Calculated properties

With DFT (r2SCAN), we obtain for ScRuRhAl (space group F$\bar{4}$3m) an intraband plasma frequency of 5.55 eV, an rms band velocity at the Fermi level of 5.50 ×10⁵ m/s and a ρ·λ of 9.26 ×10⁻¹⁶ Ω m².
Calculations on the 119Sn Mössbauer spectrum of K$_2$AgSnBr$_6$ (space group I4/m) with r2SCAN+rVV10 yield a δ$_{IS}$ (Sn, rel. to CaSnO$_3$ or SnO$_2$) of 2.94 mm/s.
Calculations on La2Ge2Si (space group C2/m) with DFT (r2SCAN) (remark: metallic, and in good metals electrons carry most of the heat) yield a bulk/shear modulus ratio of 1.94, a longitudinal speed of sound of 4.41 km s⁻¹, a transverse elastic wave velocity v$_t$ of 2.44 km s⁻¹, a mean sound velocity v$_m$ of 2.72 km s⁻¹, a θ$_D$ of 277 K and a minimum lattice contribution to the thermal conductivity of 0.61 W m-1 K-1.
Experiment gives CaMn0.5Ta0.5O3 (alloy, orthorhombic perovskite, Pnma) a density of 5.811 g/cm³ (X-ray density). Calculations on Ca$_2$MnTaO$_6$ (space group P$\bar{1}$) with r2SCAN+U yield a modulus of rigidity of 81.4 GPa, a modulus of elasticity in tension of 210 GPa, a Poisson ratio (ν) of 0.29, a density ρ of 5.80 g/cm³, a bulk modulus (K) of 162 GPa and an elastic anisotropy (universal index) of 0.25.
With DFT (r2SCAN), we obtain for CaPt$_2$Si$_4$ (space group Pnma) an unscreened plasma energy of the conduction electrons of 1.95 eV, a minimum unscreened ħω_p over polarizations of 1.65 eV, a lowest plasmon excitation energy of 18.77 eV, a solar absorptance of an opaque sample of 50 %, a daylight transmittance of a 10 nm film of 21 % and a spectral width of the indefinite-permittivity range of 0.00 eV.
With DFT (r2SCAN), we obtain for Sc$_2$Se (space group P$\bar{3}$m1) a maximum ρλ over the transport axes of 41.8 ×10⁻¹⁶ Ω m².
With DFT (r2SCAN), we obtain for ScZr$_2$SnC (space group P4/mmm) a Re ε$_r$ at 633 nm wavelength of 5.6 and an imaginary relative permittivity (2nk) at 633 nm of 21.
Calculations on Zr3RhC (space group Cmcm) with DFT (r2SCAN) yield a minimum zirconium–carbon bond distance d$_{min}$ of 2.31 Å and a minimum zirconium–rhodium bond distance d$_{min}$ of 2.74 Å.
Calculations on Cs2Ce2SnSe6 (space group C2/m) with r2SCAN+rVV10 yield a normalized first moment of the occupied Sn 5s projected density of states about the VBM of -5.04 eV, an electron occupation of the 5p subshell per tin atom of 1.7, an electron occupation of the 4p subshell per selenium atom of 4.6 and a normalized first moment of the occupied Se 4p projected density of states about the VBM of -1.92 eV.
Calculations on NaAg$_2$F$_3$ (space group Pmmn) with DFT (r2SCAN) yield a splitting of the top two valence bands of 0.00 eV.
Calculations on Sc$_4$Ir$_2$PdZn (space group R$\bar{3}$m) with DFT (r2SCAN) yield an optical absorption per unit volume of a small spherical particle in water between 400 and 700 nm of 21 μm²/μm³ and an optical absorption per unit volume of a small spherical particle in water between 700 and 1350 nm of 7.4 μm²/μm³.
Calculations on FePdSb$_6$ (space group C2/m) with DFT (r2SCAN) yield a density of states at the Fermi level with spin-orbit coupling of 0.003 per eV per atom.